Simulation summary

Calculations on the (010) surface of Mg2ZnTe3 in Cc with r2SCAN meta-GGA (remark: on (010), C next to Zn, H to Te and Zn) yield a r2SCAN activation energy for dissociation of adsorbed CH4 of 2.16 eV, a dissociative adsorption barrier of gas-phase CH4 (r2SCAN) of 1.991 eV and an energy of the CH4 dissociation transition state with the r2SCAN functional of 1.99 eV.
Calculations on the (11-20) surface of ferroelectric LiNbO3 in R3c with r2SCAN meta-GGA (remark: on (11−20), C next to Nb, H to O) yield a r2SCAN activation energy for dissociation of adsorbed CH4 of 1.65 eV, a dissociative adsorption barrier of gas-phase CH4 (r2SCAN) of 1.486 eV and an energy of the CH4 dissociation transition state with the r2SCAN functional of 1.49 eV.
Calculations on Zr4Zn2O(31-1) in C2/m, monoclinic with r2SCAN meta-GGA (remark: on (31−1), next to Zr) yield a r2SCAN activation energy for dissociation of adsorbed CH4 of 0.57 eV, a dissociative adsorption barrier of gas-phase CH4 (r2SCAN) of 0.342 eV, a DFT-r2SCAN energy of side-by-side CH4 dissociation products of -1.49 eV and an energy of the CH4 dissociation transition state with the r2SCAN functional of 0.34 eV.
Calculations on ScCoSn(101) in Pnma, orthorhombic with r2SCAN meta-GGA (remark: on (101), C next to Co and Sc, H to Co) yield a r2SCAN activation energy for dissociation of adsorbed CH4 of 0.73 eV, a dissociative adsorption barrier of gas-phase CH4 (r2SCAN) of 0.506 eV and an energy of the CH4 dissociation transition state with the r2SCAN functional of 0.51 eV.